Computed values

- beta-silicon nitride, arsenic-for-silicon substitution, each chemical potential set to the energy per atom of the pure element: rev-vdW-DF2 with HSE06 band edges (remark: not checked against measurements) defect formation energy with E<sub>F</sub> halfway between the VBM and CBM 5.66 eV, defect charge state q (E<sub>F</sub> at midgap) -1 e
- β-molybdenum disilicide (P6<sub>2</sub>22), tellurium-for-silicon substitution, each chemical potential set to the energy per atom of the pure element: rev-vdW-DF2 with HSE06 band edges (remark: an unsure finite-size correction; not checked against measurements) defect formation energy with E<sub>F</sub> halfway between the VBM and CBM 4.46 eV, defect charge state q (E<sub>F</sub> at midgap) 2 e
- indium phosphide (InP), beryllium-for-indium substitution, each chemical potential set to the energy per atom of the pure element: rev-vdW-DF2 with HSE06 band edges (remark: not checked against measurements) defect formation energy with E<sub>F</sub> halfway between the VBM and CBM 0.06 eV, defect charge state q (E<sub>F</sub> at midgap) -1 e
- rutile magnesium fluoride, iron-for-magnesium substitution, each chemical potential set to the energy per atom of the pure element: DFT-HSE06 (remark: a hybrid suits this metal reservoir poorly; not checked against measurements) defect formation energy with E<sub>F</sub> halfway between the VBM and CBM 3.31 eV, defect charge state q (E<sub>F</sub> at midgap) 0.00 e, ΔE<sub>f</sub>(q = +1) with the Fermi energy at the VBM -0.97 eV, ΔE<sub>f</sub>(q = 0) with the Fermi energy at the VBM 3.31 eV, ΔE<sub>f</sub>(q = -1) with the Fermi energy at the VBM 12.45 eV
- orthorhombic germanium selenide, silicon-for-selenium substitution, each chemical potential set to the energy per atom of the pure element: r2SCAN+rVV10 with HSE06 band edges (remark: not checked against measurements) defect formation energy with E<sub>F</sub> halfway between the VBM and CBM 2.24 eV, defect charge state q (E<sub>F</sub> at midgap) -2 e
- ordered Sc<sub>0.125</sub>Al<sub>0.875</sub>N (Cm), titanium at an interstitial site, ordered alloy, chemical potentials referenced to the elemental phases: rev-vdW-DF2 with HSE06 band edges (remark: a lower state may be missing; not checked against measurements) defect formation energy with E<sub>F</sub> halfway between the VBM and CBM 4.23 eV, defect charge state q (E<sub>F</sub> at midgap) 2 e
- HfSiO4 (I41/amd), In on Hf's site, with the pure elements as reservoirs: rev-vdW-DF2 with HSE06 band edges (remark: not checked against measurements) defect formation energy with E<sub>F</sub> halfway between the VBM and CBM 6.24 eV, defect charge state q (E<sub>F</sub> at midgap) -1 e
- macedonite (PTO), aluminum at an interstitial site, each chemical potential set to the energy per atom of the pure element: rev-vdW-DF2 with HSE06 band edges (remark: a lower state may be missing; not checked against measurements) defect formation energy with E<sub>F</sub> halfway between the VBM and CBM -1.77 eV, defect charge state q (E<sub>F</sub> at midgap) 3 e
- silicon (Si), lithium at an interstitial site, each chemical potential set to the energy per atom of the pure element: r2SCAN with HSE06 band edges (remark: a lower state may be missing; not checked against measurements) defect formation energy with E<sub>F</sub> halfway between the VBM and CBM -0.05 eV, defect charge state q (E<sub>F</sub> at midgap) 1 e
- α-tin monoxide (P4/nmm), gadolinium-for-tin substitution, each chemical potential set to the energy per atom of the pure element: r2SCAN+rVV10 with HSE06 band edges (remark: an unsure finite-size correction; the guest's 4f shell is frozen; not checked against measurements) defect formation energy with E<sub>F</sub> halfway between the VBM and CBM -3.79 eV, defect charge state q (E<sub>F</sub> at midgap) 1 e
- indium gallium zinc oxide (ZnInGaO<sub>4</sub>) (R3m), cerium-for-gallium substitution, each chemical potential set to the energy per atom of the pure element: rev-vdW-DF2 with HSE06 band edges (remark: not checked against measurements) defect formation energy with E<sub>F</sub> halfway between the VBM and CBM -3.20 eV, defect charge state q (E<sub>F</sub> at midgap) 1 e
- calcium fluoride (CaF<sub>2</sub>) (Fm-3m), zirconium-for-calcium substitution, each chemical potential set to the energy per atom of the pure element: DFT-HSE06 (remark: a hybrid suits this metal reservoir poorly; not checked against measurements) defect formation energy with E<sub>F</sub> halfway between the VBM and CBM -0.38 eV, defect charge state q (E<sub>F</sub> at midgap) 2 e, ΔE<sub>f</sub>(q = +2) with the Fermi energy at the VBM -9.83 eV, ΔE<sub>f</sub>(q = +1) with the Fermi energy at the VBM -3.62 eV, ΔE<sub>f</sub>(q = 0) with the Fermi energy at the VBM 3.99 eV
- 3C-SiC (F-43m), interstitial Co, with the pure elements as reservoirs: r2SCAN with HSE06 band edges (remark: a lower state may be missing; not checked against measurements) defect formation energy with E<sub>F</sub> halfway between the VBM and CBM 4.33 eV, defect charge state q (E<sub>F</sub> at midgap) 1 e
- B-tantala, beryllium-for-tantalum substitution, each chemical potential set to the energy per atom of the pure element: r2SCAN with HSE06 band edges (remark: not checked against measurements) defect formation energy with E<sub>F</sub> halfway between the VBM and CBM 5.96 eV, defect charge state q (E<sub>F</sub> at midgap) -3 e
- corundum-type gallium(III) oxide, nitrogen at an interstitial site, each chemical potential set to the energy per atom of the pure element: r2SCAN with HSE06 band edges (remark: a lower state may be missing; not checked against measurements) defect formation energy with E<sub>F</sub> halfway between the VBM and CBM 5.80 eV, defect charge state q (E<sub>F</sub> at midgap) 1 e
- cristobalite-like GeSe2 (I-42d), interstitial Mg, with the pure elements as reservoirs: rev-vdW-DF2 with HSE06 band edges (remark: a lower state may be missing; not checked against measurements) defect formation energy with E<sub>F</sub> halfway between the VBM and CBM -1.15 eV, defect charge state q (E<sub>F</sub> at midgap) 2 e